Computed values

Within hybrid DFT (HSE06), W on Ga's site in beta-Ga2O3 [C2/m] (charge +1, spin 1, on the Ga site with 6 O at a mean 2.00 Å, about C1 symmetry, nucleus: Ga with 4 O at 1.83 to 1.85 Å, 3.38 Å from the atom with the most spin) (remark: the isotropic part lacks core polarization) is found to have a principal ⁶⁹Ga hyperfine value (smallest in size) of 34.8 MHz, a principal ⁶⁹Ga hyperfine value (middle in size) of 35.0 MHz and a principal ⁶⁹Ga hyperfine value (largest in size) of 39.2 MHz.
Substitutional hafnium on the gallium site in GaAs (charge 0, spin 1/2, about D2 symmetry, nucleus: Ga with 4 As at 2.45 to 2.46 Å, 4.04 Å from the atom with the most spin, mean of 4 alike) was studied in hybrid DFT (HSE06) (remark: the isotropic part lacks core polarization), where its principal ⁶⁹Ga hyperfine value (smallest in size) equals 104 MHz, its principal ⁶⁹Ga hyperfine value (middle in size) equals 104 MHz and its principal ⁶⁹Ga hyperfine value (largest in size) equals 110 MHz.
Substitutional iron on the gallium site paired with substitutional scandium on the gallium site in GaN (charge +1, spin 2, about C1 symmetry, nucleus: Ga with 4 N at 1.93 to 2.01 Å, 3.15 Å from the atom with the most spin) was studied in hybrid DFT (HSE06) (remark: the isotropic part lacks core polarization), where its principal ⁶⁹Ga hyperfine value (smallest in size) equals 22.1 MHz, its principal ⁶⁹Ga hyperfine value (middle in size) equals 22.3 MHz and its principal ⁶⁹Ga hyperfine value (largest in size) equals 22.6 MHz.